Calculations on the gas-phase reaction Hf(NMe2)3(NSi2H6) → Hf(NMe2)3 + NSi2H6 (NSi2H6: disilylamido) with ωB97M-V//PBE0-D3(BJ) (remark: not checked against measurements) yield a bond dissociation enthalpy, ΔH_298 of 497.6 kJ mol⁻¹, a ΔG$_r$ at 298 K and 1 bar of 439 kJ mol⁻¹, a ΔG$_r$ at 500 K and 1 bar of 399 kJ mol⁻¹ and a ΔG$_r$ at 700 K and 1 bar of 360 kJ mol⁻¹.

Calculations on the gas-phase reaction Ge(NH2)2(NMe2)2 → Ge(NH2)(NMe2)2 + NH2 with r²SCAN-D4//PBE0-D3(BJ) (remark: not checked against measurements) yield a bond dissociation enthalpy, ΔH_298 of 325.1 kJ mol⁻¹.

Calculations on the gas-phase reaction Ti(OMe)4(NMe3) → Ti(OMe)4 + NMe3 with ωB97M-V//PBE0-D3(BJ) (remark: not checked against measurements) yield a bond dissociation enthalpy, ΔH_298 of 63.3 kJ mol⁻¹, a ΔG$_r$ at 298 K and 1 bar of 7 kJ mol⁻¹, a ΔG$_r$ at 500 K and 1 bar of -28 kJ mol⁻¹ and a ΔG$_r$ at 700 K and 1 bar of -63 kJ mol⁻¹.

With ωB97M(2)//PBE0-D3(BJ), we obtain for the gas-phase reaction GaMe3(OMe2) → GaMe3 + Me2O (remark: this method missed its lab check) a bond dissociation enthalpy, ΔH_298 of 54.1 kJ mol⁻¹.

With PBE0-D3(BJ), we obtain for the gas-phase reaction GaH2F → GaHF + H (remark: not checked against measurements) a bond dissociation enthalpy, ΔH_298 of 315.5 kJ mol⁻¹ and an entropy of reaction at 298 K and 1 bar of 121 J/(mol K).

With CCSD(T)//PBE0-D3(BJ), we obtain for the gas-phase reaction In(allyl) → In + allyl (remark: not checked against measurements; spin-orbit coupling is treated only roughly; the program warned about an electronic state) a bond dissociation enthalpy, ΔH_298 of 185.7 kJ mol⁻¹.

With ωB97M-V//PBE0-D3(BJ), we obtain for the gas-phase reaction NbCl4(NHMe) → NbCl4 + NHMe (remark: not checked against measurements) a bond dissociation enthalpy, ΔH_298 of 245.1 kJ mol⁻¹, a ΔG$_r$ at 298 K and 1 bar of 193 kJ mol⁻¹, a ΔG$_r$ at 500 K and 1 bar of 157 kJ mol⁻¹ and a ΔG$_r$ at 700 K and 1 bar of 122 kJ mol⁻¹.

With ωB97M(2)//PBE0-D3(BJ), we obtain for the gas-phase reaction SbH2(SH) → SbH2 + SH (remark: not checked against measurements) a bond dissociation enthalpy, ΔH_298 of 250.6 kJ mol⁻¹.

Calculations on the gas-phase reaction ZrMe(OMe)3 → Zr(OMe)3 + Me with r²SCAN-D4//PBE0-D3(BJ) (remark: not checked against measurements) yield a bond dissociation enthalpy, ΔH_298 of 276.3 kJ mol⁻¹.

Calculations on the gas-phase reaction Sn(OEt)4 → Sn(OEt)3 + OEt with CCSD(T)//PBE0-D3(BJ) (remark: not checked against measurements) yield a bond dissociation enthalpy, ΔH_298 of 329.7 kJ mol⁻¹.

With PBE0-D3(BJ), we obtain for the gas-phase reaction AgCl(CO) → AgCl + CO (remark: not checked against measurements) a bond dissociation enthalpy, ΔH_298 of 114.4 kJ mol⁻¹ and an entropy of reaction at 298 K and 1 bar of 142 J/(mol K).

Calculations on the gas-phase reaction SeH(OiPr) → SeH + OiPr with ωB97M-V//PBE0-D3(BJ) (remark: not checked against measurements) yield a bond dissociation enthalpy, ΔH_298 of 214.0 kJ mol⁻¹, a ΔG$_r$ at 298 K and 1 bar of 169 kJ mol⁻¹, a ΔG$_r$ at 500 K and 1 bar of 138 kJ mol⁻¹ and a ΔG$_r$ at 700 K and 1 bar of 107 kJ mol⁻¹.

Calculations on the gas-phase reaction Ag(EtCp) → Ag + EtCp with ωB97M(2)//PBE0-D3(BJ) (remark: not checked against measurements) yield a bond dissociation enthalpy, ΔH_298 of 143.2 kJ mol⁻¹.

With r²SCAN-D4//PBE0-D3(BJ), we obtain for the gas-phase reaction TaCl4(OEt) → TaCl3(OEt) + Cl a bond dissociation enthalpy, ΔH_298 of 389.0 kJ mol⁻¹.

Calculations on the gas-phase reaction SiF4(OH2) → SiF4 + H2O with ωB97M(2)//PBE0-D3(BJ) (remark: not checked against measurements; a ligand is only loosely held) yield a bond dissociation enthalpy, ΔH_298 of 11.1 kJ mol⁻¹.

Calculations on the gas-phase reaction Rh(EtCp)(C2H4)2 → Rh(EtCp)(C2H4) + C2H4 with r²SCAN-D4//PBE0-D3(BJ) (remark: not checked against measurements) yield a bond dissociation enthalpy, ΔH_298 of 177.7 kJ mol⁻¹.

Calculations on the gas-phase reaction IrCl(PF3)2 → IrCl(PF3) + PF3 with ωB97M-V//PBE0-D3(BJ) (remark: not checked against measurements; unsure, as CCSD(T) disagrees; spin-orbit coupling is treated only roughly) yield a bond dissociation enthalpy, ΔH_298 of 235.3 kJ mol⁻¹, a ΔG$_r$ at 298 K and 1 bar of 177 kJ mol⁻¹, a ΔG$_r$ at 500 K and 1 bar of 136 kJ mol⁻¹ and a ΔG$_r$ at 700 K and 1 bar of 95 kJ mol⁻¹.

Calculations on the gas-phase reaction Sc(tfac)3 → Sc(tfac)2 + tfac (tfac: trifluoroacetylacetonato) with r²SCAN-D4//PBE0-D3(BJ) (remark: not checked against measurements; the functionals disagree widely) yield a bond dissociation enthalpy, ΔH_298 of 415.3 kJ mol⁻¹.

Calculations on the gas-phase reaction SnMe(NMe2)3 → Sn(NMe2)3 + Me with CCSD(T)//PBE0-D3(BJ) yield a bond dissociation enthalpy, ΔH_298 of 264.4 kJ mol⁻¹.

With ωB97M-V//PBE0-D3(BJ), we obtain for the gas-phase reaction MoF6 → MoF5 + F (remark: may be wrong, to judge by measurements) a bond dissociation enthalpy, ΔH_298 of 346.9 kJ mol⁻¹, a ΔG$_r$ at 298 K and 1 bar of 296 kJ mol⁻¹, a ΔG$_r$ at 500 K and 1 bar of 261 kJ mol⁻¹ and a ΔG$_r$ at 700 K and 1 bar of 227 kJ mol⁻¹.

With PBE0-D3(BJ), we obtain for the gas-phase reaction ZrF4(PMe3) → ZrF4 + PMe3 (remark: not checked against measurements) a bond dissociation enthalpy, ΔH_298 of 82.8 kJ mol⁻¹ and an entropy of reaction at 298 K and 1 bar of 141 J/(mol K).

Calculations on the gas-phase reaction ZrCl3(OEt) → ZrCl2(OEt) + Cl with ωB97M-V//PBE0-D3(BJ) (remark: not checked against measurements) yield a bond dissociation enthalpy, ΔH_298 of 485.5 kJ mol⁻¹, a ΔG$_r$ at 298 K and 1 bar of 441 kJ mol⁻¹, a ΔG$_r$ at 500 K and 1 bar of 410 kJ mol⁻¹ and a ΔG$_r$ at 700 K and 1 bar of 380 kJ mol⁻¹.

Calculations on the gas-phase reaction InMe2(NSi2H6) → InMe2 + NSi2H6 (NSi2H6: disilylamido) with ωB97M(2)//PBE0-D3(BJ) (remark: not checked against measurements) yield a bond dissociation enthalpy, ΔH_298 of 371.3 kJ mol⁻¹.

Calculations on the gas-phase reaction LaCp3(NH3) → LaCp3 + NH3 with r²SCAN-D4//PBE0-D3(BJ) (remark: not checked against measurements) yield a bond dissociation enthalpy, ΔH_298 of 76.0 kJ mol⁻¹.